Simulation summary

Ba2SrBr6 in P-62m was studied in r²SCAN, where its elastic modulus C13 equals 22.54 GPa, its elastic modulus C33 equals 45.15 GPa, its elastic modulus C44 equals 17.69 GPa, its Poisson's ratio νH in the Hill approximation equals 0.305, its aggregate compressional wave velocity VP equals 3.307 km s⁻¹ and its polycrystalline transverse sound velocity equals 1.751 km s⁻¹.